PBEsol on rescaled r2SCAN geometries gives a freestanding 1.24 nm thick membrane with (010) surface orientation, made of titanium disilicide (TiSi₂) in Fddd (shortest axis: a, longest axis: c, atomic layers: 18, termination: Si on both faces (cut 0.72 Å above the next Ti layer), top-face adsorbate: ordered O, coverage: 4.9 atoms/nm²) (remark: not checked against measurements) an E_ads per O atom (vs. ½ O₂, negative = exothermic, ZPE excluded) of -4.05 eV.